Calculated properties

r²SCAN run on amorphous oxide of Ga and Zn in the atomic ratio 1:5, O atom (bonded to 4 Zn; 2.87 Å from the defect) (the lower in coupling of 2 such) at an O vacancy holding two H (charge +2; as one H on metal and a hydroxyl; the missing O was bonded to 2 Ga and 1 Zn; nearest metals Ga at 1.4 Å, Zn at 1.9 Å, Ga at 2.3 Å, Zn at 3.6 Å and Zn at 3.6 Å) (remark: such values missed their lab check; a learned potential made the glass; includes a lasting rearrangement of the glass; the sign means little, as η is near 1) finished: quadrupole coupling C_Q of ¹⁷O = -1.82 MHz, field-gradient asymmetry η = 1
LAK on r2SCAN geometries run on amorphous oxide of In and Zn in the atomic ratio 1:3, O atom (bonded to 4 Zn; 3.80 Å from the defect) at an O vacancy holding one H (charge -1; as H on metal; the missing O was bonded to 1 In and 3 Zn; nearest metals Zn at 1.9 Å, Zn at 2.0 Å, Zn at 2.1 Å, In at 2.1 Å and Zn at 3.0 Å) (remark: such values missed their lab check; a learned potential made the glass; it may ionize in a larger cell; metals trap two of the electrons, and in HSE06 such forms are almost never as stable as charge +1; the sign means little, as η is near 1) finished: quadrupole coupling C_Q of ¹⁷O = -2.29 MHz
HSE06 on r2SCAN geometries run on amorphous oxide of Ga and Zn in the atomic ratio 5:1, O atom (bonded to 1 Ga and 2 Zn; 3.15 Å from the defect) at an O vacancy holding two H (charge +2; as one H on metal and a hydroxyl; the missing O was bonded to 3 Ga; nearest metals Ga at 1.8 Å, Ga at 1.9 Å, Ga at 2.2 Å, Ga at 3.4 Å and Ga at 3.7 Å) (remark: such values missed their lab check; a learned potential made the glass) finished: quadrupole coupling C_Q of ¹⁷O = 4.98 MHz
LAK on r2SCAN geometries run on amorphous In-Ga-Zn oxide (In:Ga:Zn = 2:1:2), O atom (neighbours Zn at 1.97 Å (which has 4 O), Zn at 2.03 Å (4 O), In at 2.20 Å (5 O), In at 2.23 Å (6 O); 2.71 Å from the defect) at interstitial H (charge -1; as H on metal; nearest metals In at 1.9 Å, In at 2.0 Å, Zn at 3.1 Å, Zn at 3.3 Å and Zn at 3.5 Å) (remark: such values missed their lab check; a learned potential made the glass; usually not the lowest form at this charge; includes a lasting rearrangement of the glass) finished: quadrupole coupling C_Q of ¹⁷O = -2.62 MHz, field-gradient asymmetry η = 0.40
r²SCAN run on In-Ga-Zn oxide (amorphous, 1:2:1 metal atomic ratio), O atom (bonded to 2 In and 2 Zn; 2.94 Å from the defect) at an O vacancy (charge 0; the missing O was bonded to 2 Ga and 1 Zn; nearest metals Ga at 1.5 Å, Ga at 1.6 Å, Zn at 2.1 Å, Zn at 3.4 Å and Ga at 3.5 Å) (remark: such values missed their lab check; a learned potential made the glass) finished: quadrupole coupling C_Q of ¹⁷O = 2.09 MHz, field-gradient asymmetry η = 0.30
LAK on r2SCAN geometries run on In-Ga-Zn oxide (amorphous, 2:3:1 metal atomic ratio), O atom (bonded to 2 Ga and 1 Zn at 1.83 to 2.00 Å), quenched, defect-free, sample ID 1 (remark: such values missed their lab check; a learned potential made the glass) finished: quadrupole coupling C_Q of ¹⁷O = 4.03 MHz
HSE06 on r2SCAN geometries run on amorphous oxide of In and Zn in the atomic ratio 1:1, O atom (bonded to 3 In and 1 Zn; 3.42 Å from the defect) at an O vacancy (charge +2; the missing O was bonded to 4 In; nearest metals In at 2.1 Å, In at 2.3 Å, In at 2.3 Å, In at 2.6 Å and Zn at 3.0 Å) (remark: such values missed their lab check; a learned potential made the glass) finished: quadrupole coupling C_Q of ¹⁷O = -2.33 MHz
r²SCAN run on In-Ga-Zn oxide (amorphous, 1:1:4 metal atomic ratio), O atom (bonded to 1 Ga and 3 Zn; 2.49 Å from the defect) at an O vacancy holding two H (charge +2; as one H on metal and a hydroxyl; the missing O was bonded to 4 Zn; nearest metals Zn at 2.0 Å, Zn at 2.3 Å, Zn at 2.3 Å, Zn at 2.3 Å and Zn at 3.5 Å) (remark: such values missed their lab check; a learned potential made the glass) finished: quadrupole coupling C_Q of ¹⁷O = 2.86 MHz, field-gradient asymmetry η = 0.76